With PET-OMat-S (machine-learned potential), we obtain for niobium diarsenide [No. 12] (under biaxial strain of +1.5% in the (100) plane) a frequency of the lowest Γ-point optical mode (negative values denote imaginary frequencies) of 125.9 cm^-1.